Al₀.₆₈₇₅Ga₀.₃₁₂₅N/Al₀.₀₆₂₅Ga₀.₉₃₇₅N heterojunction, (0001) orientation, at the in-plane lattice constant of GaN by HSE06 with spin–orbit coupling (remark: this method failed a lab check: barrier for holes) => hole barrier from the first layer into the second -0.357 eV
KTa₀.₇₅Nb₀.₂₅O₃/Ba₀.₅Sr₀.₅GeO₃ heterojunction, (001) orientation, at the in-plane lattice constant of SrTiO₃ by a dielectric-dependent hybrid with spin–orbit coupling (remark: this method failed a lab check: barrier for electrons) => electron barrier from the first layer into the second -1.585 eV